Relaxed structures from a DFT study of C on B's site next to O on N's site in BN (F-43m)

They can include metastable forms, forms that only their symmetry keeps from distorting, and reference structures, such as a clean host or a free molecule. Many lattices were held, and may come from another functional. Learned potentials proposed many of the starting structures, and made any amorphous part.

A supercell with the defect (47 B, 1 C, 47 N and 1 O atoms, charge -1, net moment 1 μB), relaxed in r2SCAN:
96
Lattice="7.2196 -3.6098 3.6098 7.2196 -1.8049 -5.4147 0 9.0245 -1.8049" pbc="T T T"
N 6.328 6.321 -6.311
B 7.233 -1.799 -5.4
B 7.227 1.804 -5.412
B 9.051 3.603 -5.434
B 7.23 5.404 -5.421
B 5.406 7.244 -5.428
N 4.505 6.362 -4.569
N 8.131 -0.91 -4.504
N 6.318 0.896 -4.523
N 9.906 0.88 -4.462
N 8.143 2.707 -4.537
N 6.309 4.513 -4.53
N 9.932 4.509 -4.514
N 8.122 6.31 -4.512
N 11.729 2.715 -4.44
B 5.386 5.45 -3.704
B 9.032 -1.82 -3.613
B 7.216 0.005 -3.61
B 10.824 -0.018 -3.59
B 5.444 1.837 -3.589
B 8.998 1.804 -3.598
B 12.639 1.804 -3.58
B 7.19 3.581 -3.598
B 10.82 3.623 -3.584
B 9.016 5.41 -3.609
B 3.564 7.216 -3.605
O 4.335 4.687 -3.044
N 6.377 2.65 -2.784
N 2.637 6.388 -2.788
N 11.735 -2.716 -2.711
N 6.315 -0.901 -2.703
N 9.926 -0.921 -2.706
N 13.542 -0.911 -2.705
N 4.521 0.92 -2.693
N 8.114 0.887 -2.712
N 11.728 0.897 -2.705
N 2.739 2.733 -2.713
N 9.906 2.72 -2.706
N 8.105 4.512 -2.707
N 6.286 6.286 -2.714
B 12.638 -3.59 -1.791
B 7.21 -1.814 -1.808
B 10.829 -1.811 -1.811
B 5.411 0.004 -1.791
B 8.999 0.001 -1.828
B 12.633 -0.005 -1.81
B 3.638 1.824 -1.8
B 7.185 1.836 -1.837
B 10.806 1.819 -1.825
B 1.829 3.617 -1.803
B 9 3.621 -1.799
B 7.198 5.392 -1.809
B 1.831 7.201 -1.845
B 4.043 4.981 -1.571
C 5.138 3.887 -1.282
N 9.879 0.902 -0.959
N 11.73 -4.485 -0.899
N 9.926 -2.701 -0.905
N 4.509 -0.91 -0.897
N 8.114 -0.911 -0.903
N 11.727 -0.897 -0.917
N 2.721 0.917 -0.898
N 6.316 0.903 -0.892
N 0.917 2.705 -0.905
N 8.094 2.716 -0.918
N 2.749 4.457 -0.877
N 9.92 4.546 -0.92
N 0.921 6.309 -0.907
N 4.567 6.285 -0.875
N 4.519 2.695 -0.767
N 6.328 4.515 -0.775
B 10.789 0.022 -0.092
B 10.825 -3.589 0.008
B 5.405 -1.823 0.002
B 9.024 -1.802 -0.005
B 3.616 -0.012 0.004
B 7.224 0.005 0.003
B 1.805 1.8 0.01
B 5.437 1.782 0.044
B 9.025 1.847 0
B 7.241 3.599 0.034
B 3.613 7.194 -0.018
B 3.572 3.572 0.106
B 5.453 5.458 0.103
N 8.112 -2.705 0.901
N 2.719 -0.915 0.897
N 6.321 -0.908 0.904
N 4.517 0.887 0.921
N 8.134 0.902 0.908
N 6.333 2.698 0.933
N 8.12 4.537 0.915
B 9.023 -3.602 1.804
B 7.225 -1.796 1.811
B 5.416 -0.011 1.812
B 7.238 1.797 1.817
N 6.337 -2.679 2.753

A supercell with the defect (47 B, 1 C, 47 N and 1 O atoms, charge -1, net moment 1 μB), relaxed in HSE06:
96
Lattice="7.2196 -3.6098 3.6098 7.2196 -1.8049 -5.4147 0 9.0245 -1.8049" pbc="T T T"
N 6.327 6.322 -6.311
B 7.232 -1.798 -5.4
B 7.227 1.804 -5.413
B 9.051 3.603 -5.434
B 7.229 5.404 -5.421
B 5.407 7.244 -5.428
N 4.504 6.362 -4.569
N 8.131 -0.909 -4.504
N 6.318 0.896 -4.523
N 9.906 0.881 -4.462
N 8.143 2.707 -4.537
N 6.309 4.513 -4.53
N 9.932 4.509 -4.513
N 8.122 6.31 -4.512
N 11.729 2.715 -4.441
B 5.385 5.451 -3.702
B 9.032 -1.819 -3.613
B 7.216 0.005 -3.61
B 10.824 -0.018 -3.59
B 5.444 1.835 -3.591
B 8.999 1.805 -3.598
B 12.639 1.804 -3.58
B 7.193 3.581 -3.6
B 10.819 3.623 -3.584
B 9.016 5.41 -3.609
B 3.565 7.218 -3.607
O 4.334 4.688 -3.041
N 6.379 2.648 -2.786
N 2.635 6.39 -2.789
N 11.734 -2.716 -2.711
N 6.315 -0.901 -2.704
N 9.926 -0.921 -2.706
N 13.542 -0.911 -2.705
N 4.522 0.92 -2.693
N 8.114 0.887 -2.712
N 11.728 0.898 -2.705
N 2.738 2.733 -2.713
N 9.906 2.72 -2.706
N 8.105 4.512 -2.707
N 6.286 6.287 -2.714
B 12.637 -3.591 -1.792
B 7.21 -1.815 -1.807
B 10.829 -1.81 -1.81
B 5.411 0.004 -1.792
B 9 0 -1.828
B 12.633 -0.005 -1.81
B 3.638 1.825 -1.799
B 7.187 1.833 -1.837
B 10.806 1.818 -1.825
B 1.828 3.617 -1.803
B 9.001 3.621 -1.799
B 7.198 5.392 -1.807
B 1.828 7.203 -1.844
B 4.042 4.982 -1.572
C 5.138 3.887 -1.275
N 9.879 0.902 -0.959
N 11.73 -4.486 -0.899
N 9.926 -2.701 -0.905
N 4.509 -0.91 -0.897
N 8.114 -0.911 -0.903
N 11.728 -0.897 -0.917
N 2.721 0.917 -0.898
N 6.316 0.902 -0.892
N 0.917 2.706 -0.905
N 8.094 2.716 -0.918
N 2.749 4.456 -0.877
N 9.92 4.546 -0.92
N 0.921 6.31 -0.907
N 4.568 6.285 -0.875
N 4.52 2.697 -0.767
N 6.326 4.514 -0.774
B 10.789 0.023 -0.091
B 10.826 -3.588 0.008
B 5.406 -1.823 0.002
B 9.024 -1.801 -0.004
B 3.615 -0.011 0.004
B 7.224 0.005 0.003
B 1.805 1.801 0.01
B 5.437 1.782 0.045
B 9.023 1.846 -0.002
B 7.242 3.598 0.035
B 3.613 7.195 -0.018
B 3.574 3.574 0.105
B 5.451 5.456 0.102
N 8.112 -2.705 0.901
N 2.719 -0.915 0.897
N 6.321 -0.908 0.903
N 4.517 0.888 0.921
N 8.134 0.902 0.907
N 6.333 2.698 0.934
N 8.12 4.537 0.916
B 9.023 -3.602 1.804
B 7.224 -1.797 1.812
B 5.417 -0.011 1.812
B 7.238 1.797 1.817
N 6.336 -2.68 2.753

A supercell with the defect (47 B, 1 C, 47 N and 1 O atoms, charge -1, net moment 1 μB), relaxed in PBEsol:
96
Lattice="7.2196 -3.6098 3.6098 7.2196 -1.8049 -5.4147 0 9.0245 -1.8049" pbc="T T T"
N 6.328 6.322 -6.311
B 7.232 -1.799 -5.4
B 7.227 1.805 -5.411
B 9.051 3.603 -5.434
B 7.23 5.405 -5.422
B 5.408 7.245 -5.43
N 4.505 6.363 -4.57
N 8.131 -0.908 -4.503
N 6.317 0.899 -4.52
N 9.905 0.881 -4.462
N 8.141 2.709 -4.535
N 6.311 4.513 -4.53
N 9.932 4.509 -4.514
N 8.122 6.31 -4.511
N 11.729 2.715 -4.441
B 5.389 5.452 -3.704
B 9.031 -1.819 -3.613
B 7.215 0.005 -3.609
B 10.824 -0.017 -3.59
B 5.439 1.836 -3.589
B 8.998 1.806 -3.597
B 12.639 1.804 -3.581
B 7.193 3.586 -3.598
B 10.82 3.623 -3.584
B 9.017 5.41 -3.608
B 3.569 7.216 -3.606
O 4.335 4.687 -3.048
N 6.371 2.657 -2.776
N 2.643 6.382 -2.782
N 11.734 -2.717 -2.712
N 6.315 -0.9 -2.703
N 9.925 -0.921 -2.706
N 13.542 -0.911 -2.705
N 4.521 0.92 -2.693
N 8.111 0.889 -2.711
N 11.728 0.897 -2.704
N 2.738 2.732 -2.712
N 9.906 2.72 -2.706
N 8.106 4.512 -2.706
N 6.287 6.286 -2.714
B 12.636 -3.59 -1.792
B 7.21 -1.815 -1.807
B 10.829 -1.812 -1.811
B 5.411 0.003 -1.791
B 8.998 -0.001 -1.828
B 12.633 -0.005 -1.81
B 3.638 1.825 -1.797
B 7.186 1.834 -1.832
B 10.807 1.818 -1.825
B 1.827 3.617 -1.802
B 9.002 3.62 -1.797
B 7.2 5.392 -1.806
B 1.83 7.201 -1.841
B 4.036 4.989 -1.577
C 5.142 3.883 -1.29
N 9.878 0.901 -0.96
N 11.731 -4.485 -0.9
N 9.926 -2.702 -0.904
N 4.51 -0.91 -0.898
N 8.114 -0.911 -0.902
N 11.728 -0.899 -0.917
N 2.721 0.917 -0.898
N 6.317 0.902 -0.891
N 0.917 2.706 -0.904
N 8.096 2.714 -0.916
N 2.747 4.458 -0.877
N 9.921 4.544 -0.918
N 0.921 6.31 -0.907
N 4.567 6.286 -0.876
N 4.521 2.696 -0.77
N 6.328 4.513 -0.778
B 10.788 0.019 -0.092
B 10.826 -3.589 0.008
B 5.406 -1.822 0.003
B 9.024 -1.802 -0.003
B 3.615 -0.011 0.004
B 7.224 0.004 0.004
B 1.805 1.802 0.011
B 5.436 1.781 0.045
B 9.025 1.842 0
B 7.244 3.598 0.036
B 3.614 7.195 -0.018
B 3.577 3.576 0.104
B 5.449 5.453 0.1
N 8.112 -2.705 0.902
N 2.718 -0.915 0.897
N 6.321 -0.908 0.904
N 4.516 0.888 0.921
N 8.134 0.901 0.908
N 6.333 2.698 0.933
N 8.122 4.536 0.916
B 9.024 -3.603 1.806
B 7.224 -1.797 1.813
B 5.416 -0.011 1.811
B 7.238 1.796 1.817
N 6.337 -2.679 2.753

A supercell with the defect (47 B, 1 C, 47 N and 1 O atoms, charge -1, net moment 1 μB), relaxed in RPBE:
96
Lattice="7.2196 -3.6098 3.6098 7.2196 -1.8049 -5.4147 0 9.0245 -1.8049" pbc="T T T"
N 6.328 6.322 -6.311
B 7.232 -1.799 -5.4
B 7.227 1.804 -5.411
B 9.05 3.603 -5.433
B 7.231 5.404 -5.422
B 5.408 7.245 -5.429
N 4.505 6.363 -4.57
N 8.131 -0.909 -4.503
N 6.317 0.899 -4.521
N 9.905 0.881 -4.462
N 8.141 2.709 -4.535
N 6.311 4.513 -4.53
N 9.932 4.509 -4.513
N 8.122 6.31 -4.511
N 11.729 2.715 -4.441
B 5.391 5.452 -3.705
B 9.032 -1.819 -3.613
B 7.215 0.005 -3.609
B 10.824 -0.017 -3.59
B 5.441 1.837 -3.589
B 8.998 1.806 -3.598
B 12.639 1.804 -3.581
B 7.192 3.584 -3.598
B 10.819 3.623 -3.584
B 9.016 5.41 -3.608
B 3.568 7.215 -3.605
O 4.338 4.684 -3.047
N 6.369 2.658 -2.775
N 2.645 6.38 -2.779
N 11.734 -2.717 -2.712
N 6.315 -0.9 -2.703
N 9.925 -0.921 -2.706
N 13.542 -0.911 -2.705
N 4.521 0.919 -2.693
N 8.111 0.889 -2.712
N 11.728 0.897 -2.704
N 2.738 2.732 -2.712
N 9.906 2.72 -2.706
N 8.106 4.512 -2.706
N 6.287 6.286 -2.714
B 12.637 -3.59 -1.792
B 7.21 -1.815 -1.807
B 10.829 -1.812 -1.811
B 5.411 0.003 -1.792
B 8.998 -0.001 -1.828
B 12.633 -0.005 -1.81
B 3.638 1.824 -1.798
B 7.186 1.834 -1.833
B 10.807 1.818 -1.825
B 1.827 3.617 -1.802
B 9.002 3.62 -1.797
B 7.2 5.393 -1.807
B 1.831 7.201 -1.842
B 4.035 4.989 -1.573
C 5.139 3.886 -1.289
N 9.878 0.901 -0.959
N 11.73 -4.485 -0.9
N 9.926 -2.702 -0.904
N 4.51 -0.91 -0.898
N 8.114 -0.911 -0.902
N 11.728 -0.9 -0.917
N 2.721 0.917 -0.898
N 6.317 0.902 -0.892
N 0.917 2.706 -0.904
N 8.096 2.714 -0.916
N 2.745 4.459 -0.877
N 9.921 4.544 -0.918
N 0.921 6.31 -0.907
N 4.565 6.288 -0.876
N 4.519 2.693 -0.771
N 6.331 4.515 -0.779
B 10.788 0.018 -0.093
B 10.826 -3.589 0.009
B 5.406 -1.822 0.002
B 9.024 -1.802 -0.003
B 3.615 -0.011 0.004
B 7.224 0.004 0.003
B 1.805 1.801 0.011
B 5.437 1.781 0.044
B 9.026 1.843 0.001
B 7.244 3.598 0.036
B 3.614 7.195 -0.018
B 3.576 3.576 0.103
B 5.449 5.453 0.099
N 8.113 -2.705 0.901
N 2.718 -0.915 0.897
N 6.321 -0.909 0.903
N 4.516 0.887 0.921
N 8.134 0.901 0.907
N 6.333 2.698 0.933
N 8.122 4.536 0.916
B 9.024 -3.603 1.806
B 7.224 -1.797 1.812
B 5.417 -0.011 1.811
B 7.238 1.796 1.817
N 6.337 -2.679 2.753
